compound & case & functional & remark & O 1s XPS peak position on a binding-energy scale zeroed at the adsorbate-free surface's vacuum level and calibrated with one measured line [eV] & O 1s binding energy shift relative to the substrate peak [eV] & O 1s XPS shift due to initial-state effects, measured from the substrate's own peak [eV] & O 1s XPS shift due to final-state effects, measured from the substrate's own peak [eV] \\
\hline
OH-terminated α-cristobalite SiO$_2$(101) bearing 4.9 single Si–OH groups per square nanometer & surface O atom (bonded to Si, and to Si of the adsorbate; 0.1 Å above the adsorbate-free surface's top heavy atom) beside the adsorbed product of the step O-SiMe2(NMe2)* + H2O → O-SiMe2(OH)* + HNMe2 (earlier: SiMe2(NMe2)2 binds at O-H and loses NMe2 as HNMe2), adsorbed at a surface density of 0.61 × 10¹⁴ per cm² & r²SCAN ΔSCF on r²SCAN+rVV10 geometries & its lab check passed, but had no case like this; the product may have lower forms & 537.62 & -0.35 & -0.39 & 0.04 \\